First-principles data

otherwise H-covered Si(001)-2×1, band of the antisymmetric Si-H stretch of SiH3 bonded to Ge (4 modes per cell) at the reacting site after the step Si2H6(g) → SiH3* + SiH3* (at neighbouring atoms of two dimers in one row (bare Ge and bare Ge)), 2.4 nm² cell / rev-vdW-DF2 (remark: the product may have lower forms) / ω_harm (intensity-weighted mean) 2146 cm-1
α-cristobalite SiO2(101) surface with 4.9 single silanol groups per nm², band of the C-N stretch of N bonded to C and Mo (mixed with the skeletal bend at C bonded to three C and N; Mo-N stretch of N bonded to C and Mo; one mode per cell) at the reacting site after the step O-H* + Mo(NtBu)2(NMe2)2 → O-Mo(NtBu)2(NMe2)* + HNMe2, 1.6 nm² cell / DFT (PBEsol) (remark: such values missed their lab check in r2SCAN+rVV10; the product may have lower forms) / harmonic vibrational frequency 1258 cm-1